Formula; Symmetry; Functional; Lattice constant a [Å]; Lattice constant c [Å]; observed
BaNd2ZnO5; I4/mcm; RPBE; 6.887; 11.797; a = 6.747, c = 11.537 Å